crystal & space group & system & theory & (-/0) thermodynamic transition level above the valence band edge [eV] & (-/0) thermodynamic transition level below the conduction band edge [eV] \\
\hline
wurtzite AlAs & P6$_{3}$mc & point defect Be$_{Al}$ & DFT-HSE06 & 0.09 & 2.30 \\